When an isolated Pt adatom on Cu(100) is calculated with RPBE (remark: the same calculation in r2SCAN+rVV10 missed its lab check on barriers), the surface migration energy by the hopping mechanism, easiest direction is 0.913 eV and the adatom–substrate atom exchange barrier is 0.709 eV.